Calculated properties

According to PET-MAD-S 1.6+D3(BJ) (machine-learned potential), Cd$_2$AsAt in I$\bar{4}$2d has a shear modulus (Hill average) of 7.40 GPa, a Young's modulus (Hill average) of 20.63 GPa, an elastic constant C11 of 36.27 GPa, an elastic constant C12 of 29.51 GPa, an elastic constant C13 of 29.94 GPa and an elastic constant C33 of 45.39 GPa.

According to PET-OMat-S (machine-learned potential), TiCrIr6 in P4/mmm, #123 has a shear modulus (Hill average) of 192.8 GPa, a Young's modulus (Hill average) of 474.6 GPa, an elastic constant C11 of 573.4 GPa, an elastic constant C12 of 100.3 GPa, an elastic constant C13 of 204.5 GPa and an elastic constant C33 of 474.9 GPa.

According to MACE-MPA-0 (machine-learned potential), YRhAuAg in Pmmm has a shear modulus (Hill average) of 43.02 GPa, a Young's modulus (Hill average) of 114.8 GPa, a Poisson's ratio (Hill average) of 0.334, a longitudinal speed of sound in a polycrystal of 3.940 km/s, a transverse speed of sound in a polycrystal of 1.967 km/s and an elastic Debye temperature of 248.2 K.

At the PET-OMat-S (machine-learned potential) level, Mn$_3$FeRu$_2$Ni$_3$Ga$_3$ in Imm2 shows a shear modulus (Hill average) of 75.83 GPa, a Young's modulus (Hill average) of 199.9 GPa, a highest zone-centre vibration of the computed cell of 268.4 cm⁻¹, an energy of mixing from MnRuNiGa and MnFeNiGa in the F-43m structure of -5.248 meV/atom, a Poisson's ratio (Hill average) of 0.318 and a longitudinal speed of sound in a polycrystal of 5.663 km/s.

According to PET-OMAD-S (machine-learned potential), CaCu2In in Fm-3m has a shear modulus (Hill average) of 24.05 GPa, a Young's modulus (Hill average) of 64.65 GPa, an elastic constant C11 of 96.92 GPa, an elastic constant C12 of 55.31 GPa, an elastic constant C44 of 26.49 GPa and a Poisson's ratio (Hill average) of 0.344.

According to PET-OMAD-S (machine-learned potential), Hf$_3$NbC$_4$ in Pm$\bar{3}$m has a shear modulus (Hill average) of 164.8 GPa, a Young's modulus (Hill average) of 404.7 GPa, an elastic constant C11 of 553.1 GPa, an elastic constant C12 of 95.26 GPa, an elastic constant C44 of 131.9 GPa and a Poisson's ratio (Hill average) of 0.228.

According to PET-OMat-S (machine-learned potential), HfZrCu in P4/mmm has a shear modulus (Hill average) of 48.21 GPa, a Young's modulus (Hill average) of 125.9 GPa, an elastic constant C11 of 172.6 GPa, an elastic constant C12 of 64.41 GPa, an elastic constant C13 of 87.26 GPa and an elastic constant C33 of 150.7 GPa.

At the PET-OMat-S (machine-learned potential) level, Ta$_2$TiMo$_3$ in P4/mmm shows a shear modulus (Hill average) of 29.12 GPa, a Young's modulus (Hill average) of 83.27 GPa, an elastic constant C11 of 294.0 GPa, an elastic constant C12 of 150.7 GPa, an elastic constant C13 of 150.8 GPa and an elastic constant C33 of 287.7 GPa.

At the PET-OMAD-S (machine-learned potential) level, Ba$_2$MgSe$_2$Cl$_2$ in I4/mmm shows a shear modulus (Hill average) of 15.40 GPa, a Young's modulus (Hill average) of 40.47 GPa, an elastic constant C11 of 68.62 GPa, an elastic constant C12 of 15.58 GPa, an elastic constant C13 of 22.88 GPa and an elastic constant C33 of 67.19 GPa.

At the PET-OMat-S (machine-learned potential) level, YInN$_2$ in P3m1 shows a shear modulus (Hill average) of 37.72 GPa, a Young's modulus (Hill average) of 101.3 GPa, an elastic constant C11 of 170.2 GPa, an elastic constant C12 of 88.28 GPa, an elastic constant C13 of 86.11 GPa and an elastic constant C33 of 120.4 GPa.

According to DFT (PBEsol), In$_3$Ga$_2$Al$_2$Sb$_7$ in R3m has a shear modulus (Hill average) of 24.29 GPa, a Young's modulus (Hill average) of 62.25 GPa, an elastic constant C11 of 82.77 GPa, an elastic constant C12 of 32.11 GPa, an elastic constant C13 of 26.58 GPa and an elastic constant C33 of 91.17 GPa.

At the PET-OMat-S (machine-learned potential) level, ZrSn$_3$S$_6$Se$_2$ in C2/m shows a shear modulus (Hill average) of 22.13 GPa, a Young's modulus (Hill average) of 54.76 GPa, a Poisson's ratio (Hill average) of 0.237, a longitudinal speed of sound in a polycrystal of 3.830 km/s, a transverse speed of sound in a polycrystal of 2.248 km/s and an elastic Debye temperature of 253.0 K.